DFT results

[LAK] MnFe5Co2 in I4/mmm: density of states within about 0.2 eV of the Fermi level = 0.584 states/eV per atom, spin polarisation near the Fermi level = -61.55 %, largest spin moment on one atom = 2.983 μB